Computed values

Formula; Symmetry; System; Theory; Remark; Result
dried amorphous SiO2, with strained, exposed Si and 1.4 free OH per nm²; -; reaction SiH4 → SiH3* + H* (opening one of the surface's Si-O bonds), 1.45 nm² cell; HSE06-D3(BJ)//r2SCAN+rVV10; "not checked against measurements; one patch of a glass that a learned potential made; the slab has a lower form"; reaction energy (from the separated reactants to the adsorbed products) -1.54 eV
CuAl (100); C2/m, no. 12; outer planes as cut: Cu/Al/Al/Cu at depths of 0.0/0.9/1.2/1.3 Å, axes: 12.1 × 4.1 × 6.9 Å; rev-vdW-DF2; not checked against measurements; work function 4.41 eV
Ir(C2H4)2 dissociation into Ir(C2H4) and C2H4 on the Si-terminated (011) surface of IrSi (lattice axes b < a < c); -; -; harmonic transition-state theory on optB88-vdW//rev-vdW-DF2; "the same calculation in rev-vdW-DF2 missed its lab check on barriers; only an estimate, as no saddle converged"; "log10 of the forward rate constant in s⁻¹ (200 °C) 3.8; log10 of the forward rate constant in s⁻¹ (300 °C) 5.8; log10 of the forward rate constant in s⁻¹ (400 °C) 7.3; log10 of the backward rate constant in s⁻¹ (300 °C, per site at unit coverages) 6.8"
the gas-phase dissociation Si(O)MeF⁻ → SiMeF + O⁻; -; -; ωB97M-V//ωB97X-D3(BJ); not checked against measurements; dissociation energy at 0 K 5.34 eV
Pca2_1 Hf0.5Zr0.5O2:Ge with 6.25% Ge on the cation sublattice and 1.56% uncompensated O vacancies on the O sublattice; -; fully relaxed, single Hf15Zr15Ge2O63 SQS; DFT-LDA; not checked against measurements; "Hill bulk modulus 210 GPa; Hill shear modulus 101 GPa"
gas-phase dissociative ionization e⁻ + HfMeCl → HfMe⁺ + Cl + 2 e⁻; -; -; r2SCAN-D4//ωB97X-D3(BJ); not checked against measurements; thermochemical threshold energy at 0 K 11.62 eV
defective CaTiO3 in the perovskite structure with 1 O vacancy and 2 Ti-site Al per 8 f.u.; -; space group P1, fully optimized lattice, most stable atomic arrangement found; r2SCAN+rVV10; not checked against measurements; "effective coordination number of Ti 6; largest displacement of Ti from its ideal site 0.05 Å; mean bond length of Al 1.841 Å; shortest bond of Al 1.752 Å; effective coordination number of Al 4.9; largest displacement of Al from its ideal site 0.19 Å"
amorphous Al2O3 with 7.2 OH/nm²; -; reaction O-H* + InCp → O-In* + CpH (InCp = (cyclopentadienyl)indium), lateral cell area: 1.11 nm²; r2SCAN+rVV10; "one patch of a glass that a learned potential made; the slab has a lower form"; zero-point correction to the transition-state energy (relative to the separated reactants) -0.12 eV
Cu self-diffusion along the Σ5 (001) twist grain boundary in fcc Cu; -; -; GGA-PBEsol; the same calculation in r2SCAN missed its lab check; "activation energy including any defect formation (along [310]) 0.85 eV; activation energy including any defect formation (along [-130]) 0.87 eV; activation energy in the easiest direction minus the bulk's -1.22 eV"
SiH3SiH2 adsorbed on Co/Si-terminated CoSi(100); -; -; rev-vdW-DF2; -; "net Bader charge on the adsorbate 0.06 e; work function change on adsorption (one adsorbate per 1.17 nm²) 0.06 eV; highest harmonic wavenumber of the adsorbate 2104 cm-1"
Al(Me-amd)(C2H5)2* dissociation into Al(Me-amd)(C2H5)* and C2H5* on Al/Ir-terminated IrAl(110); -; Me-amd: N,N'-dimethylacetamidinate; rev-vdW-DF2; this method puts whole depositions too far uphill; reaction energy (each species adsorbed separately) -0.47 eV
Pca2_1 ZrO2 (010) slab in vacuum (6 cation layers); -; polar c axis, 2×1 supercell, clean surfaces; one-shot HSE06 on r2SCAN+rVV10 orbitals and geometries; not checked against measurements; "surface energy (mean of both faces) 1.55 J/m2; energy relative to the bulk monoclinic (P21/c) phase 495.3 meV per cation; energy of the crystal that it was cut from relative to the bulk monoclinic (P21/c) phase 62.4 meV per cation"